Simulation summary

gaseous Zr(C17H29)(C7H7) (C17H29 has SMILES CC(C)(C)c1cc(C(C)(C)C)[c-](C(C)(C)C)c1, C7H7 has SMILES C1=CC=C[CH-]C=C1), from the crystal with space group P21/c, 4 formula units per primitive cell / r2SCAN on an unrelaxed geometry taken from a crystal / relative energy of S = 1, referenced to S = 0: 177 kJ mol⁻¹
gaseous Os3(CO)10H2, from the crystal with space group P-1, 2 formula units per primitive cell / r2SCAN on an unrelaxed geometry taken from a crystal / relative energy of S = 1, referenced to S = 0: 199 kJ mol⁻¹ / relative energy of S = 3, referenced to S = 0: 1000 kJ mol⁻¹